Simulation summary

| crystal | symmetry | system | functional | remark | result |
|---|---|---|---|---|---|
| the reaction Hf(NH2)Br4* → Hf(NH2)Br3* + Br* on Hf/N-terminated HfN(100) | - | - | r²SCAN+rVV10//rev-vdW-DF2 | the same calculation in rev-vdW-DF2 missed its lab check | activation barrier from the adsorbed reactant 0.50 eV |
| reaction of adsorbed NH3 with adsorbed O to form adsorbed NH2 and OH on the Si-terminated (210) surface of HfSi (lattice constants b < c < a) | - | - | optB88-vdW//rev-vdW-DF2 | not checked against measurements | reaction energy (each species adsorbed separately) 0.94 eV |
| GaF3(01-12) with one added GaF3 unit | - | ligand transfer F* + SiCl4 → Cl* + SiFCl3, which hands Cl to the added Ga atom (originally bonded to 6 F), 2.01 nm² cell | HSE06-D3(BJ)//r²SCAN+rVV10 | r2SCAN+rVV10 missed its lab check on barriers; the barrier may be largely the molecule's release from another site | activation barrier (from the adsorbed state) 0.73 eV; transition-state energy (relative to the separated reactants) 0.11 eV; reverse barrier (from the adsorbed products) 0.37 eV |
| GaN | - | In-vacancy pair (In_Ga–V_Ga), charge -3, atom: In with 4 N at 2.03 to 2.16 Å, part of the defect | PBEsol ΔSCF on r²SCAN geometries | such values missed their lab check, which had only other elements | core-level In 3d binding-energy shift (relative to In on Ga's site at charge 0) -1.34 eV |
| Y2O3(111) (bixbyite, hydroxylated, 3.1 bridging OH/nm²) | - | band of the symmetric C-H stretch of CH3 bonded to Si (3 modes per cell) at the reacting site after the step O-H* + SiMe3(NMe2) → O-SiMe3* + HNMe2, 1.9 nm² supercell | PBEsol | such values missed their lab check in r2SCAN+rVV10; the product may have lower forms | harmonic wavenumber (intensity-weighted mean) 2897 cm-1 |
| layered hexagonal (held flat) GaN with Li on 4.17% of the cation sites and Ta on 4.17% of the cation sites | - | stress-free, one quasi-random Ga44Li2Ta2N48 cell | HSE06 on r²SCAN+rVV10 geometries | not checked against measurements | energy relative to the wurtzite phase 385.5 meV per formula unit |
| antipolar orthorhombic (Pbca) Hf0.25Zr0.75O2 with Si on 6.25% of the cation sites | - | stress-free, one quasi-random Zr23Hf7Si2O64 cell | HSE06 on r²SCAN+rVV10 geometries | not checked against measurements | calculated band gap (counting any defect levels) 5.18 eV |
| WN | Pm-3m, no. 221 | V_W–S complex | r²SCAN | not checked against measurements; the lowest interstitial has a host atom off its site, which may take a high barrier to reach; in the undisturbed crystal it would dissolve less, bind to vacancies more strongly and perhaps move faster | log10 of the vacancies per host atom needed to trap half of the S (100 °C) -48.9; log10 of the vacancies per host atom needed to trap half of the S (400 °C) -27.4; log10 of the vacancies per host atom needed to trap half of the S (800 °C) -17.4 |